First-principles data

sapphire (alumina), C_Al–Ge_Al center, charge +2, C3 symmetry, local vibrational mode: the highest of 2, 2-fold degenerate / HSE06 at r2SCAN's lattice (remark: its lab check passed, but had no case like this) / harmonic vibrational wavenumber: 1443 cm^-1
initially clean rutile TiO2(110) with 5.2 O atoms per nm² each replaced by 2 F atoms, reaction O(surface) + F2(g) → 2 F(surface) + 1/2 O2(g), 1.15 nm² cell / r2SCAN+rVV10 (remark: not checked against measurements; sensitive to the slab's thickness) / average reaction energy from zero to this coverage: -4.70 eV
gas-phase reaction AlH2(NEt2) → AlH2(NHEt) + C2H4 / r2SCAN-D4//PBE0-D3(BJ) (remark: not checked against measurements) / enthalpy of activation, ΔH‡, at T = 298 K for one step: 294.4 kJ/mol
the reaction Al(CH3CH(CH2)CH3)(Cp)* → Al(Cp)* + CH3CH(CH2)CH3* on Al-terminated γ-TiAl(110) / harmonic transition-state theory on RPBE//rev-vdW-DF2 (remark: no saddle, as the path falls straight to the products) / log₁₀ of the forward rate constant kf (s⁻¹) at 200 °C: 13.0 / log₁₀ of the forward rate constant kf (s⁻¹) at 300 °C: 13.1 / log₁₀ of the forward rate constant kf (s⁻¹) at 400 °C: 13.0 / log10 of the reverse rate coefficient in s⁻¹ per surface site at 300 °C, for unit coverages of the reacting species: 9.2
single Ru adatom at a type-A step edge (square microfacet) of Ru(0001) with every third edge atom replaced by Ge / transition-state theory on RPBE with PBEsol's prefactor (remark: the same calculation in r2SCAN+rVV10 missed its lab check on barriers; functionals disagree on its spin; the added element's arrangement is assumed; the prefactor is assumed, and may be tenfold off) / frequency per pathway of exchange descent at the step edge at 25 °C: 920000 s⁻¹ / frequency per pathway of exchange descent at the step edge at 100 °C: 1.9e+07 s⁻¹ / frequency per pathway of exchange descent at the step edge at 250 °C: 6e+08 s⁻¹ / frequency per pathway of exchange descent at the step edge at 400 °C: 4.1e+09 s⁻¹
hexagonal La2O3 (P-3m1), vacancy of La, net spin 0 μB at charge -1 and 1 μB at charge -2, in a metastable form at charge -2 / HISS + one-dimensional multiphonon theory with HSE06 coupling (remark: a lower electronic state was found; one charge is never the lowest (negative U); the carrier changes its orbital on the way; one vibration describes it poorly; from an extrapolated curve; such values missed their lab check badly, and real capture can be far faster) / direct non-radiative multiphonon capture cross-section for electrons at 300 K, defect initially in charge state -1: 1.1e-16 cm²
gas-phase protolysis IrCp(CO)2 + CH3OH → Ir(CH3O)(CO)2 + CpH / ωB97X-D3(BJ) / r(Ir–C) of the reacting bond in the first reactant: 2.24 Å / first-reactant Mayer bond order for the Ir–C bond that undergoes reaction: 1.81 / net charge on the Ir atom in reactant 1 by Hirshfeld partitioning: 0.04 e / internuclear distance of the reacting H–O bond in the second reactant: 0.96 Å / Mayer bond order of the second reactant's reacting hydrogen–oxygen bond: 0.98
cubic silicon (Si) (Fd-3m, cubic), glide on (111) with slip vector 1/6[11-2], in the glide set, under 3% compressive strain along the plane's normal, counting the work against that constant stress / HSE06 on r2SCAN geometries (remark: not checked against measurements) / γus (normal relaxation only): 2147 mJ/m² / γ-surface energy at the full slip vector, atoms relaxed only perpendicular to the slip plane: 77.0 mJ/m²
amorphous In-Ga-Zn oxide (In:Ga:Zn = 3:1:1), O atom (of those within 4 Å) whose 1s level changes most at an O vacancy (charge +2) / LAK with a full core hole on r2SCAN geometries (remark: such values missed their lab check; a learned potential made the glass; some sites aren't minima in HSE06; some sites include a lasting rearrangement of the glass) / intensity-weighted mean energy of O K-edge absorption in the 528–548 eV range, averaged over 16 sites, with spectra broadened by 1 eV and calibrated to the measured peak of ZnO: 538.34 eV / O K-edge NEXAFS centroid position over 528–548 eV, lowest among 16 sites, after broadening by 1 eV and aligning to the peak measured for ZnO: 537.72 eV / O K-edge NEXAFS centroid position over 528–548 eV, highest among 16 sites, after broadening by 1 eV and aligning to the peak measured for ZnO: 538.79 eV / 1-standard-deviation spread in the center of gravity of the O K-edge absorption spectrum over 16 sites: 0.26 eV / spectral centroid Ec of the O K-edge absorption over 528–548 eV at 1 eV broadening, calibrated using the measured ZnO peak and averaged over the 3 sites with 2 In + 1 Ga coordination: 538.23 eV / spectral center of mass of the oxygen K-edge XAS within 528–548 eV, after 1 eV broadening and alignment to the measured ZnO peak, mean over the 3 oxygen sites 3-fold coordinated by indium: 538.03 eV
a 2-atom Rh cluster on β-Si3N4(10-10) with 4.5 NH2 and 4.5 NH per nm², lowest form found, unreacted with the surface / HSE06+D3(BJ)//r2SCAN+rVV10 (remark: the same calculation in r2SCAN+rVV10 missed its lab check; an atom lies within the surface; may include a change of the surface itself) / average adatom–adatom binding energy per atom of the cluster, isolated-adatom reference (positive = attractive): 0.21 eV / ΔE for detaching one adatom to infinite separation on the surface: 0.42 eV
adsorbed SiC on Al-terminated Al3Ti(110) / rev-vdW-DF2 / shortest C–Al bond length between adsorbate and surface: 2.01 Å / shortest C–Ti bond length between adsorbate and surface: 2.02 Å / shortest Si–Al bond length between adsorbate and surface: 2.56 Å / shortest Si–Ti bond length between adsorbate and surface: 3.15 Å / intra-adsorbate C–Si bond length: 1.91 Å
Si-O bond cleavage in Si(OH)2F-OH by HF in aqueous solution, 3 further explicit waters, etchant at 1 mol/L, associative path / DLPNO-CCSD(T)/CBS//B3LYP-D4 plus ωB97M-V/SMD solvation (remark: this method missed its lab check; the change with temperature is unreliable) / base-10 logarithm of the per-bond Eyring rate in s⁻¹ at 80 °C and an etchant concentration of 1 mol L⁻¹: 4.1
InGaZnO4 in a low-density amorphous state at 4.75 g/cm³, Zn atom (bonded to 4 O; 3.38 Å from the defect) at an O vacancy holding one H (charge -1; as H on metal; the missing O was bonded to 1 In, 2 Ga and 1 Zn; nearest metals Ga at 1.9 Å, Ga at 2.2 Å, In at 2.3 Å, Ga at 2.9 Å and Zn at 3.0 Å) / r2SCAN meta-GGA (remark: such values missed their lab check; a learned potential made the glass; metals trap two of the electrons, and in HSE06 such forms are almost never as stable as charge +1) / nuclear quadrupole coupling constant C_Q of ⁶⁷Zn: 18.3 MHz / ηQ: 0.81
rutile tin dioxide (P42/mnm, tetragonal), point defect Al_Sn, charge 0, spin 1/2, about C2v symmetry, nucleus: O with 1 Al at 1.95 Å and 2 Sn at 2.06 to 2.07 Å, 2.74 Å from the atom with the most spin, mean of 4 alike / HSE06 hybrid DFT / isotropic hyperfine interaction with the oxygen-17 nucleus: -3.21 MHz / b(¹⁷O) in A∥ = a + 2b: -4.79 MHz / ¹⁷O NQCC: 5.55 MHz / quadrupolar asymmetry parameter ηQ: 0.34 / Voronoi atomic spin population ρ: 0.025 electrons / s contribution to the site's PAW-sphere spin magnetisation: 0.001 electrons
amorphous oxide of Ga and Zn in the atomic ratio 1:5, H atom (of a hydroxyl; nearest O at 0.968 and 2.31 Å; its O has Zn at 2.02 Å (which has 4 O), Zn at 2.11 Å (5 O), Zn at 2.12 Å (4 O)) at interstitial H (charge +1; as a hydroxyl; nearest metals Zn at 2.3 Å, Zn at 2.4 Å, Zn at 2.5 Å, Zn at 2.7 Å and Zn at 2.7 Å) / r2SCAN meta-GGA (remark: such values missed their lab check, which had only other elements; a learned potential made the glass; includes a lasting rearrangement of the glass) / C_Q (e²qQ/h) of ²H: 0.294 MHz / ηQ: 0.02
reaction TiBr4* + Si* → TiBr3* + SiBr* on Si/Ti-terminated C54-TiSi2(131) (axes a < b < c) / r2SCAN+rVV10//rev-vdW-DF2 (remark: the same calculation in rev-vdW-DF2 missed its lab check) / Ea relative to separately adsorbed reactants: 1.11 eV
WC (P-6m2), cleavage on the (0001) plane, WC-type structure, cut between atomic planes 1.42 Å apart, with C outermost on one side and W on the other / r2SCAN meta-GGA / decohesion stress at 1.05 Å opening without atomic relaxation: 69.1 GPa / decohesion stress at 1.4 Å opening without atomic relaxation: 40.7 GPa / decohesion stress at 1.9 Å opening without atomic relaxation: 17.2 GPa / decohesion stress at 2.6 Å opening without atomic relaxation: 4.82 GPa / decohesion stress at 3.6 Å opening without atomic relaxation: 0.88 GPa
monoclinic zirconia, point defect As_Zr, charge 0, spin 1/2, about C1 symmetry, nucleus: O with 3 Zr at 2.10 to 2.18 Å, 2.62 Å from the atom with the most spin / HSE06 hybrid DFT (remark: this charge is never the stable one) / isotropic hyperfine interaction with the oxygen-17 nucleus: -42.0 MHz / b(¹⁷O) in A∥ = a + 2b: -12.7 MHz / ¹⁷O NQCC: -0.76 MHz / quadrupolar asymmetry parameter ηQ: 0.67 / Voronoi atomic spin population ρ: 0.083 electrons / s contribution to the site's PAW-sphere spin magnetisation: 0.005 electrons
single In atom on suspended single-layer 1T-SnS2 with one V_S in the top face, where it lands from above / r2SCAN+rVV10 (remark: this method missed its lab check) / height above the mid-plane of the sheet: 2.96 Å
monoclinic HfO2 (P21/c), interstitial Co, in its lowest form at each charge / r2SCAN meta-GGA (remark: not checked against measurements) / ΔV_rel (q = +2, EF = EV): 5.4 Å³ / relaxation volume for q = +2, EF at the CBM: 7.2 Å³
oxygen vacancy (V_O) in amorphous indium gallium zinc oxide with In:Ga:Zn = 2:1:2, 161-atom sample no. 5 / HSE06 (relaxed in HSE06) (remark: a learned potential made the glass; not checked against measurements; corrected for the glass's own relaxation) / activation energy for long-range migration out of the deepest trap site, charge +2: 1.50 eV
a-SiO2 with an OH site density of 4.1 sites/nm², trichloro(cyclopentadienyl)hafnium adsorbed on a full inhibitor layer of acetic acid (bound by AcOH + OH* → C2H3O2* + H2O; 3.4 per nm²), 1.45 nm² cell, gas at 10 Pa / transition-state theory on r2SCAN+rVV10 (remark: not checked against measurements; one patch of a glass that a learned potential made; the slab has a lower form; with estimated vibrations) / log₁₀ of the equilibrium fractional surface coverage of the undissociated molecule at 250 °C, reactions excluded: -7.0
one Hf atom on free-standing monolayer 1T-HfS2 with one S vacancy in the upper face / HSE06+rVV10 on r2SCAN+rVV10 geometries (remark: the same calculation in r2SCAN+rVV10 missed its lab check; a site away from the opening is lower) / E_sheet + E_free atom − E_sheet+atom at the most stable site: 5.52 eV / energy relative to an adatom on the pristine sheet at its deepest site: -0.85 eV
Al(CH3CH(CH2)CH3)2(CH3O) adsorbed on Al-terminated Al3Ta(110) / optB88-vdW//rev-vdW-DF2 (remark: the same calculation in rev-vdW-DF2 missed its lab check on binding energies; a bond is so stretched that an adsorbate may be little more than its pieces; some starts fell apart, so it may be short-lived) / harmonic Gibbs free energy of adsorption at 10 Pa and 200 °C: -0.91 eV / harmonic Gibbs free energy of adsorption at 10 Pa and 300 °C: -0.60 eV / harmonic Gibbs free energy of adsorption at 10 Pa and 400 °C: -0.30 eV